Computed values

r²SCAN predicts that ZrIrGa₅ [P4/mmm] (under biaxial strain of -1% in the (001) plane) has a strain normal to the (001) plane of 0.859 %.
r²SCAN predicts that Sr₃In₂O₆ [I4/mmm] (under biaxial strain of -0.75% in the (001) plane) has a strain normal to the (001) plane of 0.536 %.